Task: estimate the r²SCAN+U result for the (11-3) surface of Sr2MnMoO6 in P21/c.
Answer: surface energy 1.02 J/m²